(10-10) CoCuSn₆ surface (space group #148), 5.3 Å slab; DFT (PBEsol); calculated band gap 0.00 eV